DFT results

According to ωB97M-V//ωB97X-D3(BJ), gaseous BCl2(OMe2) (name: dichloro(dimethyl ether)boron) (remark: not checked against measurements) has an adiabatic ionisation energy of 5.07 eV.
According to r2SCAN-D4//ωB97X-D3(BJ), gaseous YF2 (name: yttrium difluoride) has an adiabatic ionisation energy of 6.42 eV.
According to B2GP-PLYP-D3(BJ)//ωB97X-D3(BJ), gaseous Cu(NMe2)2 (name: bis(dimethylamido)copper) (remark: not checked against measurements; the double hybrid and the other functionals disagree; a ground state's spin is unsure) has an adiabatic ionisation energy of 5.73 eV.
At the CCSD(T)//ωB97X-D3(BJ) level, gaseous C2H3 (name: vinyl radical) shows an adiabatic ionisation energy of 8.62 eV and an EA_adiab of 0.67 eV.
According to ωB97M-V//ωB97X-D3(BJ), gaseous WOCl3(SMe2) (name: trichloro(dimethyl sulfide)oxotungsten) (remark: not checked against measurements) has an adiabatic ionisation energy of 7.81 eV.
According to CCSD(T)//ωB97X-D3(BJ), gaseous SiH2(SiMe3) (name: dihydrido(trimethylsilyl)silicon) has an adiabatic ionisation energy of 7.11 eV.
At the B2GP-PLYP-D3(BJ)//ωB97X-D3(BJ) level, gaseous NbH2 (name: niobium dihydride) (remark: not checked against measurements) shows an adiabatic ionization energy (rearranged cation) of 7.03 eV, a vertical first electron affinity of 0.77 eV, an EA_adiab of 0.86 eV and an anion vertical electron detachment energy (VEDE) of 0.93 eV.
At the ωB97M-V//ωB97X-D3(BJ) level, gaseous ZnEt(SMe2) (name: (dimethyl sulfide)(ethyl)zinc) (remark: not checked against measurements) shows an adiabatic ionisation energy of 4.95 eV.
According to PBE0-D3(BJ)//ωB97X-D3(BJ), gaseous SiF2Br (name: bromodifluorosilyl radical) has an adiabatic ionisation energy of 8.50 eV.
At the CCSD(T)//ωB97X-D3(BJ) level, gaseous AsH2Br (name: bromoarsine) (remark: not checked against measurements) shows an adiabatic ionisation energy of 9.65 eV, an EA_adiab of 1.08 eV and an anion vertical electron detachment energy (VEDE) of 2.24 eV.
At the ωB97M-V//ωB97X-D3(BJ) level, gaseous SnMe2(OAc) (name: (acetato)dimethyltin) (remark: not checked against measurements) shows an adiabatic ionisation energy of 5.84 eV.
At the ωB97M-V//ωB97X-D3(BJ) level, gaseous WO(NH2) (name: amidooxotungsten) (remark: not checked against measurements; a ground state's spin is unsure) shows an adiabatic ionisation energy of 7.70 eV, an EA_adiab of 1.34 eV and an anion vertical electron detachment energy (VEDE) of 1.41 eV.